r2SCAN+U predicts that Tl3Zn2MnF9 [P-3m1] has a size of the Mn NMR quadrupolar coupling CQ of 1.85 MHz and a highest Mn NQR frequency of 0.554 MHz. r2SCAN meta-GGA gives NpNiAsN [P4/nmm] a size of the As NMR quadrupolar coupling CQ of 27.5 MHz, a highest As NQR frequency of 13.7 MHz, an electric field gradient Vzz at N of 1.20 ×10²¹ V/m², an EFG asymmetry (N) of 0.00, a size of the N NMR quadrupolar coupling CQ of 0.593 MHz and a highest N NQR frequency of 0.445 MHz. r2SCAN meta-GGA gives Gd₂Cr₂C₃ [C2/m] a size of the Cr NMR quadrupolar coupling CQ of 5.16 MHz and a highest Cr NQR frequency of 2.63 MHz. r2SCAN meta-GGA gives TiCrB4 [P6/mmm] a size of the Cr NMR quadrupolar coupling CQ of 11.5 MHz, a highest Cr NQR frequency of 5.77 MHz, an electric field gradient Vzz at B of 0.37 ×10²¹ V/m², an EFG asymmetry (B) of 0.00, a size of the B NMR quadrupolar coupling CQ of 0.360 MHz and a highest B NQR frequency of 0.180 MHz. r2SCAN meta-GGA gives MnFe₂CoP₂ [Pmc2₁] a size of the Co NMR quadrupolar coupling CQ of 10.9 MHz and a highest Co NQR frequency of 2.33 MHz. r2SCAN meta-GGA gives Sc₈RuZn₂ [C2/m] a size of the Zn NMR quadrupolar coupling CQ of 11.6 MHz and a highest Zn NQR frequency of 3.38 MHz. r2SCAN+U gives AcRhPuO₆ [P312] a size of the O NMR quadrupolar coupling CQ of 4.20 MHz and a highest O NQR frequency of 1.15 MHz. r2SCAN+rVV10 predicts that Rb₃AuHCl [P2₁/m] has a size of the Cl NMR quadrupolar coupling CQ of 0.720 MHz and a highest Cl NQR frequency of 0.360 MHz. r2SCAN meta-GGA gives Mg4ZrNb3N8 [R-3m] a size of the Nb NMR quadrupolar coupling CQ of 22.7 MHz and a highest Nb NQR frequency of 3.68 MHz. r2SCAN+rVV10 predicts that Ca₄AuBiO [I4mm] has a size of the O NMR quadrupolar coupling CQ of 1.12 MHz and a highest O NQR frequency of 0.337 MHz. r2SCAN meta-GGA gives Ni₅ZnGa₂ [Cmmm] a size of the Ga NMR quadrupolar coupling CQ of 3.21 MHz and a highest Ga NQR frequency of 1.61 MHz. r2SCAN meta-GGA predicts that Au4ZnBi [P4/mmm] has a size of the Bi NMR quadrupolar coupling CQ of 199 MHz and a highest Bi NQR frequency of 33.2 MHz. r2SCAN+rVV10 predicts that C10H6Cl4CuI2N2 [C2/m] has a size of the N NMR quadrupolar coupling CQ of 2.56 MHz, a highest N NQR frequency of 2.06 MHz, an electric field gradient Vzz at I of 117 ×10²¹ V/m², an EFG asymmetry (I) of 0.08, a size of the I NMR quadrupolar coupling CQ of 1949 MHz and a highest I NQR frequency of 584 MHz. r2SCAN meta-GGA gives SrRuRhSb2 [I-4m2] a size of the Sb NMR quadrupolar coupling CQ of 141 MHz and a highest Sb NQR frequency of 39.9 MHz. r2SCAN meta-GGA predicts that IrBiSb [P21/c] has a size of the Sb NMR quadrupolar coupling CQ of 267 MHz and a highest Sb NQR frequency of 78.9 MHz. r2SCAN meta-GGA gives Sc₃RhPd₂Ga₃ [P6̄2m] a size of the Ga NMR quadrupolar coupling CQ of 21.6 MHz and a highest Ga NQR frequency of 10.9 MHz.